With r2SCAN meta-GGA, we obtain for FePd<sub>5</sub>Pt<sub>2</sub> (No. 55) a minimum iron–palladium bond distance d<sub>min</sub> of 2.70 angstrom, a minimum iron–platinum bond distance d<sub>min</sub> of 2.70 angstrom, a minimum palladium–platinum bond distance d<sub>min</sub> of 2.70 angstrom and a Pd–Pd nearest-neighbor distance of 2.72 angstrom.
With r2SCAN meta-GGA, we obtain for CrRhIr (No. 107) an ε<sub>1</sub> at 633 nm of -13 and an imaginary dielectric function ε<sub>2</sub>(633 nm) of 39.